CsCdInCl6 in P312
functional: DD-r²SCANH
calculated minimum direct energy gap: 7.078 eV

CuGaSnSe4 in I-4, tetragonal, +1% (001) biaxial strain
functional: r²SCAN
E_strain: 0.783 meV atom⁻¹
mean in-plane stress σ∥ (positive = tensile): 0.531 GPa

NbAu in P4/mmm, tetragonal, biaxially strained by +2% in the (001) plane, cell otherwise fixed
functional: rSCAN
mean density of states in a window of roughly ±0.2 eV centred on EF: 0.736 states/eV per atom
average electron speed at the Fermi level: 5.634 10⁵ m/s

F in R-3m, rhombohedral, under 8 GPa
functional: LDA
mean atomic volume: 9.3 A^3/atom

SrMg2Hg6 in Immm, orthorhombic
functional: HSE03
calculated bandgap: 0.00 eV

VHfNbS6 in R3, rhombohedral
functional: HSE06+D3(BJ)
highest spin magnetic moment among all atomic sites: 1.754 Bohr magnetons

LaPtSbO6 in P-31m, trigonal
functional: SevenNet-0 (machine-learned potential)
B0: 107 GPa

SbGaF6 in R-3, rhombohedral
functional: HSE06
mean atomic volume: 15.8 A^3/atom

TiNbInC in P-3m1, trigonal, lattice parameters set to HfNbInC values
functional: r²SCAN
B0: 102 GPa

WMoO6, 2D form
functional: HSE06
remark: doubtful
ionization potential (IP): 9.97 eV

Ca4Hf3O10 in I4/mmm
functional: PBEsol
mean atomic volume: 13.6 A^3/atom

UNi2B2C in I4/mmm, tetragonal
functional: PBEsol
mean atomic volume: 10.4 A^3/atom

Hf3Mo2C2N3 in R3m, at 5 GPa
functional: PBEsol
mean density of states in a window of roughly ±0.2 eV centred on EF: 0.453 states/eV per atom

TiTaNiAl5 in P4/mmm, tetragonal
functional: r²SCAN
cell length a: 3.791 Å
unit-cell parameter c: 8.416 Å
ρ: 5.799 g/cm^3
mean NN distance: 2.681 Å

CsZn4N2As in P4/mmm, tetragonal
functional: PBEsol
mean atomic volume: 17.1 A^3/atom

C2H6Zn in P21/c, at 1 GPa
functional: LDA
CBM effective mass: 0.59 mₑ